DFT results

* NbPdCu4 in F-43m, Mn_Nb center, 1 in 4: DFT (PBEsol) substitution energy 0.70 eV
* CdSnSCl2 in Cmcm, O_Cl center, 1 in 12: rVV10 substitution energy 1.01 eV
* ScPS4, Ti substituting for Sc in a sheet, 1 in 6: DFT (PBEsol) substitution energy 1.68 eV
* GaAl2PSb2 in Cm, Si substituting for P, 1 in 6: DFT (PBEsol) substitution energy 1.65 eV
* Hg5Zn2Se7 in P1, Sb_Se center (site 2 of 4), 1 in 14: r2SCAN meta-GGA substitution energy 1.59 eV
* Sc3Cu4Si4 in C2/m, Pb substituting for Si (3-fold site), 1 in 12: DFT-LDA (remark: doubtful: it includes the strain energy of another functional's geometry) substitution energy 1.54 eV
* Sc3NO3 in P21/m, Cl substituting for O (site 3 of 3), 1 in 12: DFT (PBEsol) substitution energy 4.33 eV
* stannite-type Cu2HgSiTe4, Sb_Si center, 1 in 5: r2SCAN meta-GGA (remark: doubtful) substitution energy 0.72 eV
* MgY2Rh4P3 in C222, As_P center (8-fold site), 1 in 9: r2SCAN meta-GGA substitution energy 0.05 eV
* ordered Sc0.25In0.5Ga0.25N in R3m, Cd_In center (site 2 of 2), 1 in 8: TM (remark: doubtful: it includes the strain energy of another functional's geometry) substitution energy 1.73 eV
* Zr4ZnN3 in P6_3/mmc, Ni_Zn center, 1 in 6: MACE-MPA-0 (machine-learned potential) substitution energy 0.29 eV
* Nb2Al in I4/mcm, Zn_Al center, 1 in 16: HSE06 hybrid DFT substitution energy 0.70 eV
* strontium dialuminate (SrAl4O7) in C2/c, Ni_Al center (site 1 of 2), 1 in 8: DFT (PBEsol) substitution energy 6.82 eV
* ordered InP0.5As0.5 in P3m1, Si_P center (site 3 of 4), 1 in 12: SevenNet-l3i5 (machine-learned potential) substitution energy 1.15 eV
* Ga7P2As2Sb3 in P1, Zn_Ga center (next to 4 Sb), 1 in 14: PET-OMat-S+D3(BJ) (machine-learned potential) substitution energy 0.39 eV
* BeCd4Te5 in Cm, Sb_Te center (next to 1 Be), 1 in 15: MACE-MPA-0 (machine-learned potential) substitution energy 1.16 eV
* beta-diniobium carbide in P-31m, Sr_Nb center, 1 in 18: r2SCAN meta-GGA substitution energy 4.80 eV
* Mn2GeBr6 in C2/m, Cr_Mn center, 1 in 8: rVV10 (remark: doubtful: it relaxed to a cell whose proportions differ from the given one's by over 8%) substitution energy 0.56 eV
* TiSi2C3 in P3m1, Ga_Ti center, 1 in 9: DFT-LDA (remark: doubtful: it includes the strain energy of another functional's geometry) substitution energy 2.19 eV
* ordered Ga0.25Al0.75As0.5Sb0.5 in P-4m2, Si_Ga center, 1 in 4: PBEsol+D3 (remark: doubtful: it includes the strain energy of another functional's geometry) substitution energy 1.31 eV
* InGaAl3P5 in P1, Cd substituting for Al (site 2 of 3), 1 in 12: DFT (PBEsol) (remark: doubtful) substitution energy 1.78 eV
* Ca2NbPt3Ge4 in C222, Al substituting for Ge (site 3 of 3), 1 in 12: DFT (PBEsol) substitution energy 0.74 eV
* Nb3Au2 in I4/mmm, Ca substituting for Au, 1 in 10: DFT-LDA (remark: doubtful: it includes the strain energy of another functional's geometry) substitution energy 1.09 eV
* ordered Hf0.75Ti0.25Te2, As_Te center (next to 3 Hf) in a sheet, 1 in 24: DFT-LDA (remark: doubtful: it includes the strain energy of another functional's geometry) substitution energy 0.60 eV